Computed values

r2SCAN ΔSCF on r2SCAN+rVV10 geometries run on (101) face of alpha-cristobalite SiO2 carrying 4.9 hydroxyls per square nanometre as single silanols, surface O atom (bonded to Si, and to Mo of the adsorbate; 0.3 Å below the adsorbate-free surface's top heavy atom) beside the adsorbed product of the step O-MoCl4* + BEt3 → O-MoEtCl3* + BEt2Cl (earlier: MoCl5 binds at O-H and loses Cl as HCl), coverage 0.61 × 10¹⁴ cm⁻² (remark: its lab check passed, but had no case like this; the product may have lower forms) finished: core-level O 1s binding energy (from the vacuum level of the adsorbate-free surface, calibrated to one measured line) = 538.12 eV, core-level O 1s binding-energy shift (relative to the substrate's own line) = 0.15 eV, initial-state part of the O 1s shift (relative to the substrate's own line) = 1.37 eV, final-state (screening) part of the O 1s shift (relative to the substrate's own line) = -1.22 eV
PBEsol ΔSCF on r2SCAN+rVV10 geometries run on surface-hydroxylated m-HfO2(-111) (2.3 OH_t and 2.3 OH_br per nm²), surface O atom (bonded to 2 Hf, and to Hf of the adsorbate; 0.7 Å below the adsorbate-free surface's top heavy atom) beside the adsorbed product of the step O-H* + O-Hf(NMe2)3* → (O)2Hf(NMe2)2* + HNMe2 (earlier: Hf(NMe2)4 binds at O-H and loses NMe2 as HNMe2), coverage 0.76 × 10¹⁴ cm⁻² (remark: its lab check passed, but had no case like this; the product may have lower forms) finished: core-level O 1s binding energy (from the vacuum level of the adsorbate-free surface, calibrated to one measured line) = 534.95 eV, core-level O 1s binding-energy shift (relative to the substrate's own line) = -0.40 eV